According to HSE06, a neutral Mg-on-Cu antisite in MgCu2SnSe4 in I-42m (32-atom cell) (remark: doubtful) has a calculated largest energy gap near the Fermi level of 0.858 eV.
According to HISS+SOC, the (100) face of CaBiO₂I in I4mm (4.0-Å-thick slab) has a calculated lowest direct bandgap of 3.373 eV.
According to HSE06, Ru₈SiGe₇ in R3 has an energy relative to the composition-weighted average of RuSi and RuGe in their P213 forms of 5.601 meV/atom.
According to r²SCAN, a Sb(Pt) center in pyrite PtN₂ (substitution level 1/16) has a unit-cell parameter a of 4.847 angstrom, an average distance from the dopant site to its 6 nearest neighbors of 2.146 angstrom and a change in average atomic volume of 1.659 %.
According to HISS, the (110) face of FeCo₄Ni₈ in C2/m (9.5-Å-thick slab) (remark: doubtful: the cells may be in different spin or electronic states, so their differences needn't come from the stated change) has a density of states N(E) averaged over approximately E_F ± 0.2 eV of 0.127 states/eV per atom, a spin polarization near the Fermi level of 45.30 % and a largest local magnetic moment (spin contribution) of 3.270 Bohr magnetons.
According to HSE06, the (100) face of Ti₃Co in Imm2 (8.6-Å-thick slab) (remark: doubtful: it includes the strain energy of another functional's geometry) has a surface formation energy of 2.3 J m⁻².
According to HSE06, an Al(In)⁰ center in InAlB₂N₄ in Pm (32-atom simulation cell, with respect to the elemental phases) (remark: doubtful: it includes the strain energy of another functional's geometry) has a defect formation energy of -4.0 eV.
At the BEEF-vdW level, V₂Te₃ in C2/m shows a density of states N(E) averaged over approximately E_F ± 0.2 eV of 0.632 states/eV per atom.
According to PET-OMat-S (machine-learned potential), MgRhSb in F-43m has an atomic volume of 20 Å^3/atom.
At the optB86b-vdW level, a Zn(Si) center (site 1 of 3) in open-framework Si (Si24) in Cmcm (substitution level 1/60) (remark: doubtful: the moment doesn't fit the electron count, so bands are partly filled on this k-mesh) shows a net spin magnetisation per cell of 0.997 Bohr magnetons and a largest local magnetic moment (spin contribution) of 0.151 Bohr magnetons.
At the GW (G₀W₀@PBEsol) level, CsYIn2Cl6 in R3 shows a calculated largest energy gap near the Fermi level of 4.990 eV and a calculated E_gap (HOMO-LUMO) of 4.990 eV.
At the HSE06 level, the (11-20) face of Nb₃WCN₃ in P3m1 (4.4-Å-thick slab) shows a density of states N(E) averaged over approximately E_F ± 0.2 eV of 0.501 states/eV per atom.